First-principles data

According to PET-OMat-S (machine-learned potential), Si6Ge5S (P3m1) (far pair) has an interaction energy of the pair (negative for attraction) of 0.287 eV.